| compound | system | theory | shortest bond from adsorbate C to surface Rh [Å] | shortest bond from adsorbate O to surface Rh [Å] | C-H bond length within the adsorbate [Å] | C-C bond length within the adsorbate [Å] | C-O bond length within the adsorbate [Å] | O-H bond length within the adsorbate [Å] |
|---|---|---|---|---|---|---|---|---|
| CH<sub>3</sub>CHOH adsorbed on Rh(111) precovered with 1.3 hfac per nm² | 1.57 nm² cell, hfac: hexafluoroacetylacetonate | rev-vdW-DF2 | 2.10 | 2.17 | 1.10 | 1.51 | 1.47 | 0.98 |